DFT results

| Crystal | Symmetry | Method | Result |
|---|---|---|---|
| intermetallic FeRh2Pt9 | P4/mmm, #123 | r2SCAN | sizes of spin moments (with spin-orbit coupling, Fe) 3.55 μB; sizes of spin moments (with spin-orbit coupling, Rh) 0.10 μB |
| Fr2PuO2Cl4 | C2/m, #12 | r2SCAN+rVV10 | sizes of spin moments (with spin-orbit coupling, Pu) 1.51 μB; net spin moment (with spin-orbit coupling) 1.88 μB per formula unit |
| NiFeSnO4 | Imma | r2SCAN+U | sizes of spin moments (with spin-orbit coupling, Ni) 1.68 μB; sizes of spin moments (with spin-orbit coupling, Fe) 3.33 μB |
| intermetallic HfNbRu2 | P4/mmm, #123 | r2SCAN | sizes of spin moments (with spin-orbit coupling, Ru) 0.15 μB; net spin moment (with spin-orbit coupling) 0.26 μB per formula unit |
| sodium thallium cerium selenide (Na2TlCeSe4) | P2/m, #10 | r2SCAN+rVV10 | sizes of spin moments (with spin-orbit coupling, Ce) 0.75 μB; net spin moment (with spin-orbit coupling) 0.73 μB per formula unit |
| intermetallic MnIr3Al2 | P4/mmm, #123 | r2SCAN | sizes of spin moments (with spin-orbit coupling, Mn) 3.89 μB |
| TlPt(SO4)2 | C2/m | r2SCAN | sizes of spin moments (with spin-orbit coupling, Pt) 0.53 μB |
| intermetallic Hf3Co2RhGa3 | P-62m, #189 | r2SCAN | sizes of spin moments (with spin-orbit coupling, Co) 0.95 μB |
| francium lithium ytterbium bromide (Fr2LiYbBr6) | Fm-3m, #225 | r2SCAN+rVV10 | sizes of spin moments (with spin-orbit coupling, Yb) 0.72 μB |
| CsTl2MoBr6 | P21/c | r2SCAN+U+rVV10 | sizes of spin moments (with spin-orbit coupling, Mo) 2.31 μB; net spin moment (with spin-orbit coupling) 3.00 μB per formula unit |
| sodium rhenium bromide (Na3ReBr8) | C222, #21 | r2SCAN+rVV10 | sizes of spin moments (with spin-orbit coupling, Re) 1.67 μB; net spin moment (with spin-orbit coupling) 2.44 μB per formula unit |
| intermetallic La3CoSn2 | Pnma, #62 | r2SCAN | sizes of spin moments (with spin-orbit coupling, La) 0.17 μB; sizes of spin moments (with spin-orbit coupling, Co) 1.57 μB; net spin moment (with spin-orbit coupling) 0.09 μB per formula unit |